Computed values

formula  symmetry  system  functional  remark  conduction-band effective mass [m_e]  measured
BAl5N5P  P3m1  -  LDA  doubtful  0.65  -
rhombohedral InGaZnO4  R3m  -  PBEsol  -  0.19  InGaZnO4 (amorphous): electron mass 0.34 m_e
trigonal Sc2InN3  P-3m1  uniaxial ε_[0001] = +2%, ε⊥ = 0  LDA  -  0.50  -
orthorhombic KCu2NbSe4  Ama2  -1.6% (001) biaxial strain  PBE  doubtful  1.47  -